Calculations on Pt2Ni2GeSi (P-6m2, no. 187) with MACE-MPA-0 (machine-learned potential) yield an E_f of -0.37 eV per atom.
With PBE, we obtain for Ti3Fe3C (Fd-3m, no. 227) an E_f of -0.42 eV per atom.
Calculations on Hg6SeS2Te3 (P31m, no. 157) with PBE+D3(BJ) yield an E_f of -0.17 eV per atom.
Calculations on CoCuSi2 (Pmn21, no. 31) with PET-OMat-S (machine-learned potential) (remark: doubtful: it relaxed to a cell whose proportions differ from the given one's by over 8%) yield an E_f of -0.19 eV per atom.
With PBE, we obtain for BaPbZrSnO6 (P4mm, no. 99) an E_f of -2.33 eV per atom.
Calculations on Cr3MnTe4 (P2/m, no. 10) with PBEsol yield an E_f of 0.04 eV per atom.
Calculations on In3NTe3 (P-62m, no. 189) with PBEsol yield an E_f of 0.18 eV per atom.
Calculations on Li7VO6 (R3, no. 146) with PBE+U yield an E_f of -2.24 eV per atom.
With PBEsol, we obtain for Ga3Al2P3As2 (Imm2) an E_f of -0.42 eV per atom.
With PBEsol, we obtain for La2Ag4AlGa (R-3m, no. 166) (remark: doubtful: it includes the strain energy of another functional's geometry) an E_f of -0.28 eV per atom.
Calculations on B2NP (P-3m1, no. 164) with r2SCAN (remark: doubtful: it includes the strain energy of another functional's geometry) yield an E_f of 1.29 eV per atom.
With MACE-MPA-0 (machine-learned potential), we obtain for Li2PtPdZn4 (R-3m, no. 166) an E_f of -0.51 eV per atom.
Calculations on InGaAlAs3 (P3m1, no. 156) with PBEsol yield an E_f of -0.29 eV per atom.
With PBE, we obtain for HfWTi2Si4 (Pm, no. 6) an E_f of -0.56 eV per atom.
Calculations on GeSiCSn (P3m1) with r2SCAN (remark: doubtful: it includes the strain energy of another functional's geometry) yield an E_f of 0.46 eV per atom.
Calculations on Sn2CO6 (C222) with r2SCAN yield an E_f of -1.15 eV per atom.